First-principles data

alpha-Al2O3 (space group R-3c), W on Al's site, neutral, 3 unpaired electrons, 1e20 defects/cm³; r2SCAN + T-matrix and Boltzmann transport (remark: this method missed its lab check; leaves out scattering by the defect's spin or reorientation); average mass-only phonon-defect scattering rate at 2 THz: 4.2 ns⁻¹; average mass-only phonon-defect scattering rate at 3 THz: 66 ns⁻¹; average mass-only phonon-defect scattering rate at 4 THz: 570 ns⁻¹; average mass-only phonon-defect scattering rate at 6 THz: 87 ns⁻¹; average mass-only phonon-defect scattering rate at 8 THz: 70 ns⁻¹; average mass-only phonon-defect scattering rate at 12 THz: 43 ns⁻¹
fluorinated bixbyite Y2O3(111) with 3.1 F/nm², ligand transfer F* + SiCl2(CH3)2 → Cl* + SiFCl(CH3)2, which hands Cl to a top Y atom (originally bonded to 3 O and 3 F), 1.94 nm² cell; r2SCAN+rVV10; transition-state Bader charge of the reacting F atom: -0.90 e; transition-state Bader charge of the reacting Si atom: 2.95 e; transition-state Bader charge of the reacting Cl atom: -0.77 e
N-covered RuAl(110) at a coverage of 1.0 N atoms/nm², starting from the clean surface, 1.00 nm² cell; r2SCAN+rVV10 (remark: r2SCAN+rVV10's magnetism here may be an artefact); mean Bader charge before modification of surface Al bonded to 1 N of the added atoms: 1.72 e; mean Bader charge of surface Al bonded to 1 added N, after modification: 2.00 e; avg. Al-Ru back bond length, surface before modification, intact bonds, surface Al with 1 added N: 2.574 Å; mean Al–Ru back-bond length after modification, intact back bonds of surface Al bonded to 1 added N: 2.589 Å
bare β-Si3N4(0001), surface N atom (bonded to 2 Si, and to Hf of the adsorbate; 0.4 Å below the adsorbate-free surface's top heavy atom; one of 3 alike) beside the adsorbed product of the step HfCl3* → HfCl2* + Cl* (earlier: HfCl4 dissociates at its bond to Cl), coverage 0.67 per nm²; PBEsol ΔSCF on r2SCAN+rVV10 geometries (remark: its lab check passed, but had no case like this; the surface is metastable, as it has a lower form; the product may have lower forms); N 1s binding energy (referenced to the vacuum level of the adsorbate-free surface, calibrated to one measured line): 402.06 eV; N 1s chemical shift referenced to the substrate's own N 1s line: -0.75 eV
ScF3(100) at its sixfold site, reaction ScI2* + F* → Sc vacancy + ScFI2(g) at a top Sc atom (originally bonded to 6 F), 1.62 nm² cell; r2SCAN+rVV10 (remark: not checked against measurements; includes a rearrangement of the surface; the vacancy's form may be peculiar to r2SCAN+rVV10); energy change on desorption of the etch product: 4.86 eV
gas-phase ion-pair formation e⁻ + SiF2(OMe) → SiF2⁻ + OCH3⁺ (rearranged) + e⁻; r2SCAN-D4//ωB97X-D3(BJ) (remark: not checked against measurements); thermochemical reaction threshold ΔE(0 K): 9.91 eV
MoOI(ads) on Mo(110); RPBE//rev-vdW-DF2 (remark: the same calculation in rev-vdW-DF2 missed its lab check on binding energies); harmonic free energy of adsorption at 10 Pa and 200 °C: -3.41 eV; harmonic free energy of adsorption at 10 Pa and 300 °C: -3.10 eV; harmonic free energy of adsorption at 10 Pa and 400 °C: -2.81 eV
amorphous InGaZnO4 of low density (5.24 g/cm³), O atom (neighbours Zn at 1.94 Å (which has 4 O), Zn at 1.96 Å (4 O), In at 2.00 Å (4 O); 3.72 Å from the defect) at an O vacancy (charge 0; the missing O was bonded to 1 In, 1 Ga and 1 Zn; nearest metals Zn at 1.7 Å, In at 1.7 Å, Ga at 2.8 Å, In at 3.1 Å and Ga at 3.3 Å); r2SCAN with a full core hole (remark: such values missed their lab check; a learned potential made the glass); change in oxygen K-edge X-ray absorption onset energy from that of the same atom without the defect: -0.59 eV; shift in the center of gravity of the O K-edge absorption relative to the same atom without the defect: 0.21 eV
a free-standing (101) film of 6 cation layers cut from tetragonal (P42/nmc) Hf0.5Zr0.5O2, indexed on a 3.6 × 3.6 × 5.2 Å cell, Hf and Zr in alternate planes, bare, doped with 1 Sr for Hf and 1 O vacancy per 45 Å² cell, dopants in the outermost cation layer; PBEsol on r2SCAN+rVV10 geometries (remark: not checked against measurements; the doped film is only metastable); dopant formation energy with rock-salt SrO as source and monoclinic HfO2 as sink: -1.874 eV per Sr; change in vacuum-level offset upon doping (face nearer the dopants minus far face): -0.31 eV
Ir (space group Fm-3m, #225), vacancy-trapped fluorine, F next to 9 Ir, including the vacancy's formation, F taken from HF with release of H2; PBEsol on rescaled r2SCAN geometries (remark: not checked against measurements); solution energy without ZPE correction: 4.83 eV; dissolution energy with r2SCAN zero-point correction: 4.76 eV
gas-phase reaction WF3Cl3 → WF3Cl2 + Cl; a collision-limit estimate on r2SCAN-D4//PBE0-D3(BJ) (remark: not checked against measurements); upper-limit estimate of log10(k_∞ / s⁻¹) at T = 200 °C: -14.8; upper-limit estimate of log10(k_∞ / s⁻¹) at T = 300 °C: -9.2; upper-limit estimate of log10(k_∞ / s⁻¹) at T = 400 °C: -5.2
gaseous SiHBrI2, name: bromodiiodosilane; ωB97M-V//ωB97X-D3(BJ); proportion of I 5p character in the extra electron's orbital in the optimised anion structure: 44 %; proportion of Si 3s character in the extra electron's orbital in the optimised anion structure: 23 %; proportion of Si 3p character in the extra electron's orbital in the optimised anion structure: 22 %; proportion of Br 4p character in the extra electron's orbital in the optimised anion structure: 6 %; r.m.s. radius of the attached electron's orbital in the geometry-optimised anion: 2.6 Å
HfO2 with the monoclinic P21/c structure, Be acceptors on 3.12% of the cation sublattice, O-site vacancies (1.56%) providing charge compensation, stress-free, one quasi-random Hf31BeO63 cell; DFT (r2SCAN) (remark: not checked against measurements); shortest pseudocubic lattice parameter: 5.106 Å; intermediate-length cell edge in the pseudocubic setting: 5.174 Å; long-axis lattice parameter of the pseudocubic cell: 5.297 Å
clean Ru(0001) surface, reaction Hf(NO3)4 → HfN4O12* (with its ring open) at a full inhibitor layer of acetylacetone (enol) (bound by Hacac → C5H7O2* + ½ H2; 2.5 per nm²), 1.57 nm² cell, gas at 10 Pa; transition-state theory on optB88-vdW//r2SCAN+rVV10 (remark: not checked against measurements; from a constrained structure, not a true saddle; the adsorbed precursor is ionized, so this holds only at about one per cell; the inhibitors move aside, over an unknown barrier; the rate leaves out the wait in a deeper state, so may be far too fast; the top may be a constrained point on the way into the layer; with estimated vibrations); Arrhenius activation energy for reaction from the adsorbed state (250 °C): 0.86 eV; log10(k/s⁻¹) from the adsorbed state at 250 °C: 3.8
amorphous In-Ga-Zn oxide (In:Ga:Zn = 1:2:1), O atom (of a hydroxyl; neighbours Ga at 1.87 Å (which has 4 O), In at 2.13 Å (5 O); H at 1.001 Å; 1.0 Å from the defect) at interstitial H (charge +1; as a hydroxyl; nearest metals In at 2.5 Å, Ga at 2.5 Å, In at 2.6 Å, Ga at 3.0 Å and Ga at 3.0 Å); LAK ΔSCF on r2SCAN geometries (remark: a learned potential made the glass; includes a lasting rearrangement of the glass; without the cell's charged background, about 0.2 eV higher per unit of positive charge); core-electron binding energy shift ΔCEBE of O 1s from the O mean in the defect-free film: 1.40 eV
cleavage of the CoCl2–Br bond in gas-phase CoCl2Br; ωB97M-V//ωB97X-D3(BJ) (remark: not checked against measurements); bond dissociation energy D_0: 0.98 eV